First-principles data

- CaPd2Ge2 (space group I4/mmm): PBE density of states within about 0.2 eV of the Fermi energy 0.533 states/eV per atom
- HfTiSi4 (space group Amm2), -0.5% biaxial strain in the (010) plane: PBE density of states within about 0.2 eV of the Fermi energy 0.239 states/eV per atom, E_strained − E_unstrained 0.671 meV atom⁻¹, mean in-plane stress σ_∥ (positive = tensile) -1.232 GPa